monoclinic ZrO2 in P21/c, As on Zr's site, charge -2, spin 1/2, about C1 symmetry, nucleus: Zr with 7 O at 2.06 to 2.28 Å, 3.16 Å from the atom with the most spin by PBEsol on HSE06 geometries (remark: this charge is never the stable one; the isotropic part lacks core polarization) -> ⁹¹Zr anisotropic hyperfine coupling constant b (A∥ = a + 2b) 0.79 MHz